DFT-PBEsol predicts that IrRuNa$_4$O$_6$ (#5) (+0.5% axial strain in the [100] direction) has a largest local magnetic moment (spin contribution) of 1.498 μB, a strain energy per atom of 0.108 meV/atom and a uniaxial stress (+ tensile, − compressive) of 0.795 GPa.
DFT-HSE06 predicts that PbMnI4 (R-3m) has a largest local magnetic moment (spin contribution) of 4.538 μB.